formula & symmetry & functional & bulk modulus [GPa] \\
\hline
CeFeB2 & Pnma & DFT-r2SCAN & 173 \\